[r2SCAN] CsSr2LaMg8Al8N16 in I4/m: modulus of elasticity in shear = 84 GPa, Young's modulus (Y) = 209 GPa
[r2SCAN+rVV10] CsBI4 in F-43m: modulus of elasticity in shear = 4 GPa, Young's modulus (Y) = 11 GPa
[r2SCAN+rVV10] Hf3TeSe in I4mm: modulus of elasticity in shear = 49 GPa, Young's modulus (Y) = 117 GPa
[r2SCAN] Ru3Zn2Si2 in I4/mmm: modulus of elasticity in shear = 98 GPa, Young's modulus (Y) = 253 GPa
[r2SCAN] FePd in C2/m: modulus of elasticity in shear = 60 GPa, Young's modulus (Y) = 162 GPa
[r2SCAN+rVV10] Ca2Sn5Te8 in P4/mmm: modulus of elasticity in shear = 16 GPa, Young's modulus (Y) = 43 GPa
[r2SCAN] Ti5Si3N in P63/mcm: modulus of elasticity in shear = 130 GPa, Young's modulus (Y) = 312 GPa
[r2SCAN+rVV10] Cs2Te2 in Cmmm: modulus of elasticity in shear = 10 GPa, Young's modulus (Y) = 24 GPa
[r2SCAN] Co10Sb3 in P63/mmc: modulus of elasticity in shear = 29 GPa, Young's modulus (Y) = 80 GPa
[r2SCAN] CoTeS in Pca21: modulus of elasticity in shear = 53 GPa, Young's modulus (Y) = 131 GPa
[r2SCAN+rVV10] AlCs6Sb3 in P63/mmc: modulus of elasticity in shear = 9 GPa, Young's modulus (Y) = 22 GPa
[LDA] ScHf8TiN12 in C2/m: modulus of elasticity in shear = 167 GPa, Young's modulus (Y) = 408 GPa
[r2SCAN] melilite-type ZnBa2Ge2OS6: modulus of elasticity in shear = 21 GPa, Young's modulus (Y) = 56 GPa
[r2SCAN+rVV10] TlIn3P4 in I-42m: modulus of elasticity in shear = 32 GPa, Young's modulus (Y) = 83 GPa
[r2SCAN] α-zinc phosphide: modulus of elasticity in shear = 39 GPa, Young's modulus (Y) = 100 GPa; vs experiment: Young's modulus = 76.4 GPa (polycrystal, ultrasonic wave velocities)
[r2SCAN+rVV10] Cs2As6Te in P-1: modulus of elasticity in shear = 5 GPa, Young's modulus (Y) = 13 GPa
[r2SCAN] stannite-type HgCu2GeS4: modulus of elasticity in shear = 29 GPa, Young's modulus (Y) = 77 GPa
[r2SCAN] Sn4Pt3Se4 in P1: modulus of elasticity in shear = 36 GPa, Young's modulus (Y) = 91 GPa
[r2SCAN] Rh2BaP4 in I4/mmm: modulus of elasticity in shear = 58 GPa, Young's modulus (Y) = 149 GPa
[r2SCAN] Na2Mg2NiAl22Ti2O41 in C2/m: modulus of elasticity in shear = 94 GPa, Young's modulus (Y) = 238 GPa
[r2SCAN+rVV10] TiTlSbO6 in P312: modulus of elasticity in shear = 60 GPa, Young's modulus (Y) = 160 GPa
[r2SCAN] Sr4Ba3Ge13 in P21/m: modulus of elasticity in shear = 30 GPa, Young's modulus (Y) = 74 GPa
[r2SCAN] Y2Zr7N10 in P63/mmc: modulus of elasticity in shear = 109 GPa, Young's modulus (Y) = 278 GPa
[r2SCAN+D4] Bi4Se3S3 in Pmc21: modulus of elasticity in shear = 15 GPa, Young's modulus (Y) = 39 GPa
[r2SCAN] siegenite (CoNi2S4): modulus of elasticity in shear = 45 GPa, Young's modulus (Y) = 115 GPa
[PBEsol] Au3BaCs in Cmcm: modulus of elasticity in shear = 12 GPa, Young's modulus (Y) = 30 GPa
[r2SCAN] Fe4HfSc in P63mc: modulus of elasticity in shear = 81 GPa, Young's modulus (Y) = 204 GPa
[r2SCAN] PbIn2TlHf8B6N2 in P3m1: modulus of elasticity in shear = 97 GPa, Young's modulus (Y) = 233 GPa
[r2SCAN] Si4BC4P in R3m: modulus of elasticity in shear = 192 GPa, Young's modulus (Y) = 442 GPa
[r2SCAN] lutetium(III) selenide in Ia-3: modulus of elasticity in shear = 27 GPa, Young's modulus (Y) = 69 GPa
[r2SCAN] Zr3Hf6CsN12 in C2/m: modulus of elasticity in shear = 37 GPa, Young's modulus (Y) = 97 GPa
[r2SCAN+U] V7Ti16PtO40 in P-1: modulus of elasticity in shear = 81 GPa, Young's modulus (Y) = 212 GPa